DFT results

- Ge3Si3C2 [Pm], +1.5% biaxial strain in the (001) plane, other dimensions held: AM05 density of states within about 0.2 eV of the Fermi level 0.160 states/eV per atom
- monoclinic GeHfSiW [P2$_{1}$/m]: DFT-r2SCAN density of states within about 0.2 eV of the Fermi level 0.386 states/eV per atom
- rhombohedral CoFe$_{3}$Ta$_{2}$ [R$\bar{3}$m], FM configuration: DFT-r2SCAN density of states within about 0.2 eV of the Fermi level 1.015 states/eV per atom, spin polarisation near the Fermi level 16.52 %, largest spin moment on one atom 2.541 μB
- Sc4SnAsTe2 [P2/m]: r2SCAN+D3(BJ)-ATM+SOC density of states within about 0.2 eV of the Fermi level 0.358 states/eV per atom
- MnCo2Sn [Fm-3m], +1.5% biaxial strain in the (111) plane, other dimensions held: DFT-PBEsol density of states within about 0.2 eV of the Fermi level 0.354 states/eV per atom, mean Fermi velocity 5.086 10⁵ m/s, spin polarisation near the Fermi level 75.41 %, largest spin moment on one atom 3.186 μB, energy relative to the unstrained cell 8.074 meV/atom, mean in-plane stress, positive in tension 6.425 GPa [measured: unstrained MnCo2Sn (L2_1, Fm-3m): ordered moment 3.6 μB (for Mn)]
- orthorhombic AgMg$_{3}$Nb$_{6}$ [Amm2]: DFT (LDA) density of states within about 0.2 eV of the Fermi level 0.752 states/eV per atom
- FeCl2 [R-3m]: DFT (LDA) density of states within about 0.2 eV of the Fermi level 0.828 states/eV per atom, mean Fermi velocity 1.385 10⁵ m/s, spin polarisation near the Fermi level -100 %, largest spin moment on one atom 3.388 μB [measured: ordered moment 4.4 μB (hexagonal, for Fe, neutron diffraction)]
- orthorhombic Co$_{2}$Fe$_{5}$Ni [Cmm2]: SOGGA density of states within about 0.2 eV of the Fermi level 1.135 states/eV per atom, spin polarisation near the Fermi level -34.44 %, largest spin moment on one atom 2.411 μB
- AuCu I, uniaxial strain ε = -0.8% along [110]: WC density of states within about 0.2 eV of the Fermi level 0.300 states/eV per atom, energy relative to the unstrained cell 0.204 meV/atom, uniaxial stress, positive in tension -0.566 GPa
- cubic Au$_{2}$Li [Fd$\bar{3}$m], lattice fixed to that of LiPt$_{2}$: OFR2 density of states within about 0.2 eV of the Fermi level 0.236 states/eV per atom
- IrPt2PdSi4 [Pm], -2.4% uniaxial strain along [001], other dimensions held: DFT (LDA) density of states within about 0.2 eV of the Fermi level 0.228 states/eV per atom
- trigonal AgAl$_{6}$CuPt$_{2}$ [P3m1]: DFT-PBEsol density of states within about 0.2 eV of the Fermi level 0.208 states/eV per atom